Calculated properties

With r2SCAN, we obtain for DyP (Fm-3m) (remark: 4f moments left out) a net magnetic moment μ of 0.00 μB/atom. With r2SCAN with independent particles and r2SCANh's gap, we obtain for Zn2SrN2 (No. 164) (gap: own, wavelength: 589, thickness: 500) a variation of the optical absorption onset with polarisation of 0.15 eV, an optical absorption coefficient α at 589 nm of 5.41 per μm, a maximum theoretical power conversion efficiency (PCE) of a solar absorber layer 500 nm thick of 28.8 % and an IPA optical dielectric constant of 6.54. With r2SCAN, we obtain for RbGeI3 (Pm-3m) a crystallographic density D_x of 4.34 g/cm³, a ΔE vs. competing phases of 37 meV/atom and an E_coh per atom of 2.54 eV atom⁻¹. Calculations on Bi2InSr (No. 123) with r2SCAN+rVV10 yield a net magnetic moment μ of 0.00 μB/atom. Calculations on delta-Ni2Al3 (P-3m1) with r2SCAN yield a theoretical electronic band gap of 0.00 eV. Calculations on alacranite (As8S9) (No. 13) with r2SCAN+rVV10 yield a formation energy of -0.16 eV atom⁻¹. Calculations on Ni7As (No. 225) with r2SCAN yield a formation energy of -0.05 eV atom⁻¹. With r2SCAN+rVV10, we obtain for cyclodecasulfur (sulfur) a compression modulus of 12 GPa. In the lab, S (orthorhombic, Fddd) shows a bulk modulus of 7.61 GPa. Calculations on a (102)-oriented InZn2CuSe4 surface (No. 121) with r2SCAN yield a surface energy of 0.44 J m-2. With r2SCAN, we obtain for SnIn4O7 (No. 31) a cell volume per atom of 17.9 Å³ per atom. With r2SCAN, we obtain for the (211) surface of Co2B (I4/mcm) an E_vac − E_F of 4.95 eV. With r2SCAN, we obtain for Sn2Cu2Ca (No. 12) a net magnetic moment μ of 0.00 μB/atom. Calculations on ZnMg2Sc (No. 139) with the RPA on formation and cohesion (on r2SCAN's orbitals) yield a cohesive energy in the random-phase approximation of 2.11 eV atom⁻¹ and an E_f (RPA) of -0.16 eV atom⁻¹. With r2SCAN, we obtain for Co5Mn (No. 65) a cell volume per atom of 11.4 Å³ per atom. With r2SCAN, we obtain for Sr2Na (No. 129) a formation energy of 0.01 eV atom⁻¹. Calculations on the (100) surface of CaLa2Te4 (I-42d) with r2SCAN yield a surface energy of 0.50 J m-2.